{"compound": "Ga4PAs2Sb", "space_group": "R3m, #160", "method": "DFT-r2SCAN", "V/N [Å³/atom]": 24}
{"compound": "AuMgCuZn", "space_group": "F-43m", "method": "PET-OMat-S (machine-learned potential)", "V/N [Å³/atom]": 15}
{"compound": "SrPb3S4", "space_group": "R-3m, #166", "system": "under uniaxial strain of +0.5% in the [1-100] direction", "method": "PET-OMAD-S (machine-learned potential)", "V/N [Å³/atom]": 26}
{"compound": "CsAt", "space_group": "Pm-3m, #221", "method": "r2SCAN+D3(BJ)-ATM", "V/N [Å³/atom]": 51}